First-principles data

| Compound | Symmetry | Functional | Remark | Mixing energy relative to Pt and Ru in the Fm-3m structure [meV per atom] |
|---|---|---|---|---|
| RuPt3 | Pm-3m | DFT (r2SCAN) | doubtful | 37.57 |
| RuPt | P4/mmm | DFT (LDA) | doubtful | 10.62 |